Simulation summary

1. monoclinic ordered ZnSnS1.5Se0.5 in Pm, #6: rev-vdW-DF2 (remark: doubtful: it includes the strain energy of another functional's geometry) formation energy -0.52 eV per atom
2. tetragonal scandium niobate in P-4m2, #115, pressurized to 6 GPa: DFT (PBEsol) lattice constant a 3.455 Å, lattice constant c 5.074 Å, density 5.534 g/cm³, mean distance to the nearest neighbour 1.998 Å, shortest distance from Nb to its first shell of neighbours 1.965 Å, longest distance from Nb to its first shell of neighbours 1.965 Å
3. trigonal C3GeSi3Sn in P3m1, #156, pressurized to 9 GPa: DFT-LDA volume 13.0 Å³ per atom
4. orthorhombic Al4AuPd in Cccm, #66: DFT (PBE) (remark: doubtful: the average over energy may be far from the value at the Fermi level itself, and can even change the other way) density of states within about 0.4 eV of the Fermi level 0.377 states/eV per atom
5. orthorhombic ordered Sn0.5Si1.5GeC in Cmm2, #35: SCAN density of states within about 0.2 eV of the Fermi level 0.195 states/eV per atom
6. AlGa3SbP3 in R3m: DFT (PBEsol) density 4.236 g/cm³, mean distance to the nearest neighbour 2.410 Å, lattice constant a 7.937 Å, lattice constant c 9.718 Å, mean distance from the Sb site to its 4 nearest neighbours 2.554 Å
7. trigonal Co5CuNi2 in P3m1, #156: PET-OMat-S (machine-learned potential) shear modulus (Hill average) 84.65 GPa, Young's modulus (Hill average) 218.2 GPa, elastic constant C11 302.1 GPa, elastic constant C12 127.4 GPa, elastic constant C13 89.93 GPa, elastic constant C33 331.5 GPa
8. orthorhombic ordered AlP0.25Sb0.75 in Pmm2, #25: DFT (PBEsol) electron effective mass 0.21 electron masses
9. orthorhombic strontium magnesium fluoride in Cmc2_1, #36: r2SCAN+D4 mean electronic relative permittivity 2.066, long-wavelength refractive index (mean over directions) 1.437
10. trigonal CSiSnTa in P3m1, #156: DFT (PBE) (remark: doubtful: it includes the strain energy of another functional's geometry) formation energy 0.61 eV per atom
11. GeSb2Se2Te2, 2D sheet, +2.4% in-plane biaxial strain: DFT (PBEsol) mean distance to the nearest neighbour 2.861 Å, height between the outermost atoms 10.37 Å, shortest distance from Ge to its first shell of neighbours 2.662 Å, longest distance from Ge to its first shell of neighbours 2.662 Å
12. wurtzite BP in P63mc: DFT-LDA formation energy -0.47 eV per atom; vs expt.: BP (phase not stated): formation enthalpy = -27.6 kcal/mol, or -0.598 eV/atom (298 K, crystalline, fluorine bomb calorimetry)